Simulation summary

| compound | space group | functional | ratio of the highest to the intermediate plasma energy ħω_p |
|---|---|---|---|
| CsZr3RuSb3 | P63/m | r2SCAN+rVV10 | 11.1 |
| CsP$_{2}$ | #11 | r2SCAN+rVV10 | 8.3 |